Mo(110)-(2×1) with 0.5 ML of O in threefold hollow sites, Cl atom (bonded to Mo, and to 2 Mo of the surface; one of 2 alike) of intact adsorbed MoCl5, θ = 0.89 nm⁻² by PBEsol ΔSCF on r2SCAN+rVV10 geometries (remark: not checked against measurements; partly dissociated, with a bond stretched by over 18%; at best metastable, as a reacted form is lower) -> BE(Cl 2p3/2) + Φ(adsorbate-free surface) − BE(Cl 2p3/2, Cl bonded to H in HCl gas) -3.13 eV
Ca/Ti co-substituted wurtzite AlN with cation-site fractions of 16.7% Ca and 16.7% Ti, (0001)-oriented film at -2% biaxial strain, single Al₃₂Ca₈Ti₈N₄₈ special quasirandom structure, monodomain by DFT (PBEsol) (remark: not checked against measurements) -> elastic tensor component C11 287 GPa, elastic tensor component C12 144 GPa, elastic tensor component C13 119 GPa, elastic tensor component C33 263 GPa, elastic tensor component C44 68 GPa